Calculated properties

compound, space group, case, theory, remark, highest optical phonon frequency at Γ [cm⁻¹]
ordered ZnS0.5Se0.5, P-4m2, +1% equibiaxial strain in (001), PBE, without LO-TO splitting, 266